Calculated properties

Compound & Case & Theory & Transition-state interatomic distance of the Si–C bond made in the reaction [angstrom] & Transition-state interatomic distance of the H–Si bond made in the reaction [angstrom] & TS bond length of the Si–H bond that is cleaved [angstrom] & Lower bound on the imaginary vibrational wavenumber of the transition state [cm⁻¹] \\
\hline
otherwise H-passivated 4H-SiC(000-1) surface with bilayer-high steps & reaction SiH4(g) → SiH3* + H* (dissociative adsorption; SiH3 goes to the C atom and H to the Si atom) at an atom of a step's edge and a top atom bonded to it (bare Si and bare C), 2.62 nm² simulation cell & r²SCAN+rVV10 & 2.68 & 1.76 & 1.60 & 150 \\